second transition state in the aqueous cleavage of the Si-C bond of Si(OH)3-CH2OH (a cluster model of a low-k film, as made or after a plasma) by HF, 3 further explicit waters, etchant at 1 mol/L, associative path; at this point: Si-C breaks and 4 H transfers by ωB97M-V/SMD//B3LYP-D4 => Wiberg bond index of the Si–C bond to the leaving group 0.41, partial charge on the central Si from IAO population analysis 1.87 e, partial charge on the leaving carbon from intrinsic atomic orbital analysis -0.44 e